Computed values

Calculations on Mn_Nb in triclinic WNbHf2C4 (P-1, triclinic) (sublattice concentration 1/4) with r2SCAN (remark: doubtful) yield a D(E) averaged from about 0.4 eV below to about 0.4 eV above E_F of 0.304 states/eV per atom, a net spin magnetisation per cell of 3.094 μB and a maximum site-projected spin moment of 3.022 μB. With PBEsol, we obtain for Nb_Ta (site 2 of 2) in orthorhombic ordered Zr0.5Ti0.5TaSi4 (Pmm2, orthorhombic) (sublattice concentration 1/8) a D(E) averaged from about 0.4 eV below to about 0.4 eV above E_F of 0.406 states/eV per atom. With PBEsol, we obtain for Ca substituting for In in Ni3In (P63/mmc) (1 in 6) a D(E) averaged from about 0.4 eV below to about 0.4 eV above E_F of 1.163 states/eV per atom, a net spin magnetisation per cell of 3.457 μB and a maximum site-projected spin moment of 0.216 μB. Calculations on Ga_Al (4-fold site) in tetragonal Al6AgCa (P4/mmm, tetragonal) (sublattice concentration 1/24) with PBEsol yield a D(E) averaged from about 0.4 eV below to about 0.4 eV above E_F of 0.271 states/eV per atom. Calculations on Pb substituting for Sn in SnPt4Se10 (P-3m1) (1 in 4) with rVV10 yield a D(E) averaged from about 0.4 eV below to about 0.4 eV above E_F of 0.270 states/eV per atom. With optB88-vdW, we obtain for La2Pd3AuSb4 (C222) a D(E) averaged from about 0.4 eV below to about 0.4 eV above E_F of 0.398 states/eV per atom. With LDA, we obtain for trigonal ordered Hf0.2Ti0.8SeTe (P3m1, trigonal) a D(E) averaged from about 0.4 eV below to about 0.4 eV above E_F of 0.491 states/eV per atom. Calculations on BaMgPdZn (R3m) with vdW-DF3-opt2 yield a D(E) averaged from about 0.4 eV below to about 0.4 eV above E_F of 0.564 states/eV per atom. Calculations on Ta_V in L12 Rh3V (sublattice concentration 1/8) with optB88-vdW yield a D(E) averaged from about 0.4 eV below to about 0.4 eV above E_F of 0.746 states/eV per atom. Calculations on trigonal Sn6Ge5Si (P3m1, trigonal) with vdW-DF-C09 yield a D(E) averaged from about 0.4 eV below to about 0.4 eV above E_F of 0.172 states/eV per atom. With r2SCAN, we obtain for orthorhombic ZnAg6Au5 (Immm, orthorhombic) a D(E) averaged from about 0.4 eV below to about 0.4 eV above E_F of 0.259 states/eV per atom. With r2SCAN-L, we obtain for Sn_In (site 3 of 5) in triclinic GaIn5P2Sb4 (P1, triclinic) (sublattice concentration 1/10) a D(E) averaged from about 0.4 eV below to about 0.4 eV above E_F of 0.167 states/eV per atom. With optB88-vdW, we obtain for Cd_Cu in monoclinic Sn4CuAu2Co (P2/m, monoclinic) (sublattice concentration 1/4) a D(E) averaged from about 0.4 eV below to about 0.4 eV above E_F of 0.515 states/eV per atom. With HSE06, we obtain for neutral N_i in orthorhombic Al3Cu2NiIr2 (Cmm2, orthorhombic) (supercell of 32 atoms) a D(E) averaged from about 0.4 eV below to about 0.4 eV above E_F of 0.323 states/eV per atom. With optB88-vdW+U, we obtain for Sc_Cu in orthorhombic CuBa2O3 (Immm, orthorhombic) (sublattice concentration 1/5) (remark: doubtful: a missing or small moment may come from starting with too little spin, or none) a D(E) averaged from about 0.4 eV below to about 0.4 eV above E_F of 0.166 states/eV per atom. Calculations on neutral V_Ni (next to 6 Ga and 4 Ni) in monoclinic Ga7Ni5Sc (C2, monoclinic) (supercell of 26 atoms) with r2SCAN (remark: doubtful: the average over energy may be far from the value at the Fermi level itself, and can even change the other way) yield a D(E) averaged from about 0.4 eV below to about 0.4 eV above E_F of 0.486 states/eV per atom.